(101) surface of α-cristobalite SiO₂ with 4.9 Q³ silanols/nm², band of the skeletal bend at CH bonded to two C and Ru (mixed with the antisymmetric Ru-C stretch of CH bonded to two C and Ru; one mode per cell) at the reacting site after the step O-H* + Ru(EtCp)(dmpd) → O-Ru(EtCp)* + Hdmpd (dmpd = 2,4-dimethylpentadienyl), lateral cell size 1.6 nm² by r2SCAN+rVV10 (remark: not checked against measurements; the product may have lower forms) -> IR intensity per cell with the field normal to the surface 2.1 km/mol